Simulation summary

monoclinic Cu1 Gd1 S2(110) (P2<sub>1</sub>/c), 9.3 Å slab by HSE => EA 2.97 eV
tetragonal Bi1 La2 N1(100) (P4/nmm), 11.9 Å slab by HSE => EA 2.77 eV
Na2AuCoO4 (Amm2), (010) surface, 9.0 Å film by r²SCAN (remark: not the ground state) => EA 3.99 eV
BaRhBiO6 (P312), (11-20) surface, 5.4 Å film by DFT-LDA => EA 5.71 eV
Sn2GeSi (P21/m), (001) surface, 20.9 Å film, hydrogen-capped by HSE12s => EA 3.86 eV
SbBO3 (P-1), sheet, 4 layers by r2SCAN+D3(BJ) => EA 2.62 eV
orthorhombic ordered InAs<sub>0.4</sub>Sb<sub>0.6</sub>(010) (Imm2), 11.2 Å slab by HSE => EA 4.09 eV
Cs1 H1 Se1, (100)-oriented film, thickness t ≈ 10 Å (ordered-cell indices), Tl substitution at the outermost Cs sites by GGA-PBEsol => EA 2.69 eV